DFT results

amorphous In-Ga-Zn oxide (In:Ga:Zn = 4:1:1), In atom (neighbours O at 2.10, 2.11, 2.13 and 2.31 Å; H at 1.82 and 2.29 Å; nearest metal In at 3.17 Å; 1.82 Å from the defect) at an O vacancy holding two H (charge 0; as two H on metals; the missing O was bonded to 3 In and 1 Zn; nearest metals In at 2.1 Å, In at 2.1 Å, In at 2.1 Å, In at 3.3 Å and In at 3.8 Å) by HSE06 on r2SCAN geometries (remark: such values missed their lab check, which had only other elements; a learned potential made the glass; includes a lasting rearrangement of the glass) -> quadrupole coupling C_Q of ¹¹⁵In -243 MHz, field-gradient asymmetry η 0.45
(116)[1-10] symmetrical tilt grain boundary in C11b MoSi₂ by RPBE (remark: not checked against measurements) -> grain boundary energy 1.083 J/m²
gaseous MoO(NH2)2⁺, doublet, cation of: diamidooxomolybdenum by ωB97X-D3(BJ) -> Hirshfeld charge on the Mo atom 1.04 e, Hirshfeld charge on the O atom -0.23 e, Hirshfeld charge on each amido ligand 0.10 e, Hirshfeld spin population on the Mo atom 1.01, Hirshfeld spin population on the O atom -0.01, Hirshfeld spin population on each amido ligand 0.00
ionizing collision of an electron with a free HfCl₂(OH) molecule producing HfCl(OH) + Cl⁺ + 2e by ωB97M-V//ωB97X-D3(BJ) (remark: not checked against measurements; the spin-orbit correction may lower a closed shell slightly too much) -> thermochemical threshold energy at 0 K 18.03 eV
bare Ru(0001), O atom (in C4H10AlO; bonded to C and Al, and to Ru of the surface) of reacted AlMe2(OiPr) (split into C4H10AlO (on Ru) and CH3 (on Ru)), coverage 0.99 per nm² by r2SCAN+rVV10 (remark: other products may be lower) -> bond length O-C 1.43 Å, bond length O-Al 1.80 Å, bond length O-Ru (to the surface) 2.16 Å, height above the adsorbate-free surface's top heavy atom 2.2 Å
cubic Cu (copper) in Fm-3m, suspended (111)-oriented film, 1.45 nm in thickness,, 7 monolayers, 300 K, transport along [1-21] by DFT (r2SCAN) (remark: not checked against measurements) -> ballistic conductance per width (Fermi level shifted by -0.2 eV) 20.3 G₀/nm, ballistic conductance per width (Fermi level shifted by -0.1 eV) 20.7 G₀/nm, ballistic conductance per width (Fermi level shifted by +0.1 eV) 21.1 G₀/nm, ballistic conductance per width (Fermi level shifted by +0.2 eV) 21.0 G₀/nm
reaction 2 NH2* → NH3* + NH* on Hf/N-terminated HfN(100) by r2SCAN+rVV10//rev-vdW-DF2 (remark: the same calculation in rev-vdW-DF2 missed its lab check; the program warned about an electronic state; the top lies below the separated reactants or products) -> activation barrier from the separately adsorbed reactants 0.78 eV
zinc-blende GaP in F-43m, vacancy of Ga, in its lowest form at each charge by DD-r2SCAN (remark: not checked against measurements) -> relaxation volume (charge -2, Fermi level at the valence band top) -9.9 Å³, relaxation volume (charge -2, Fermi level at the conduction band bottom) -4.2 Å³, slope of the formation energy with tensile biaxial strain in the (001) plane (charge -2, Fermi level at the valence band top) 64 meV/%, slope of the formation energy with tensile strain under uniaxial stress along [110] (charge -2, Fermi level at the valence band top, minimum over orientations) 10 meV/%, slope of the formation energy with tensile strain under uniaxial stress along [110] (charge -2, Fermi level at the valence band top, maximum over orientations) 53 meV/%